[PBEsol] IrCo₃ (Pm3̄m): DOS near E_F (about ±0.4 eV) = 1.543 states/eV per atom, spin polarization near the Fermi level = -5.83 %, VRH shear modulus G = 154.1 GPa, isotropic Young's modulus in the Voigt–Reuss–Hill (VRH) scheme = 376.9 GPa, maximum local spin moment = 1.049 μ_B, alloy formation energy referenced to the Fm3̄m phases of iridium and cobalt = 29.23 meV per atom
[LDA] AgSO₃F (C2/m), two-dimensional (2D) nanosheet, 2-layer: electron affinity (EA) = 5.1 eV
[r²SCAN] ReMo₃S₈, two-dimensional (2D) nanosheet: DOS near E_F (about ±0.4 eV) = 0.278 states/eV per atom
[PBEsol] NiPdGe (001) (P4/nmm), 6.2 Å thick layer: nearest-neighbor distance averaged over all atoms = 2.468 Å, z_max − z_min of the slab's atomic positions = 4.064 Å, shortest nearest-neighbor distance = 2.418 Å
[PBE] Ge5SiN8 (Pm): unit-cell edge length a = 8.039 Å, b-axis lattice constant = 3.081 Å, lattice constant c = 8.055 Å
[PBE+D3(BJ)] Mo4S7Se (Cm), Cr substituting for Mo (site 1 of 4), 12.5% Cr (remark: doubtful): theoretical width of the largest electronic gap close to E_F = 0.550 eV, theoretical electronic gap between occupied and empty levels = 0.550 eV
[MACE-MPA-0 (machine-learned potential)] B20 MnGe (001), 9.4 Å thick layer: specific surface energy = 1.2 J m-2
[SCAN] InGaSbAs (R3m): DOS near E_F (about ±0.4 eV) = 0.094 states/eV per atom
[LDA] Ta4BC (I422) (remark: doubtful: it includes the strain energy of another functional's geometry): ΔE_mix vs. I4/mcm Ta₂B and I4/mcm Ta₂C = 1.183 meV per atom
[PW91] Zn₂MgS₂Se (P3m1), P substituting for Se, at a (0001) biaxial strain of +1.5% (ordered structure's axes), site fraction 1/4 (remark: doubtful: the moment doesn't fit the electron count, so bands are partly filled on this k-mesh): theoretical width of the largest electronic gap close to E_F = 1.361 eV, theoretical electronic gap between occupied and empty levels = 0.000 eV
[PBEsol] NiPtRu₂ (010) (Cm), 6.6 Å thick layer: WF = 4.8 eV
[PBE] bcc In: unit-cell edge length a = 3.814 Å, mass density = 6.873 g/cm³, nearest-neighbor distance averaged over all atoms = 3.303 Å, shortest nearest-neighbor distance = 3.303 Å; vs observed: In (I4/mmm): density 7.289 g/cm³ (293 K)
[AM05] CoNiSi4 (P4/mmm), Ru substituting for Co, 1 in 4: DOS near E_F (about ±0.4 eV) = 0.236 states/eV per atom
[r²SCAN+rVV10] cubic antiperovskite Li₃OCl, N substituting for O, site fraction 1/8: total magnetic moment per cell = 1 μ_B, maximum local spin moment = 0.560 μ_B
[PBE] SnCu₂Ag (100) (Pmn2₁), 4.4 Å thick layer: theoretical E_gap = 0.0 eV
[PBEsol] CaI₂ (Pnnm), neutral Ca self-interstitial, 24-atom simulation cell, Ca-rich chemical potentials: energy of formation = 1.0 eV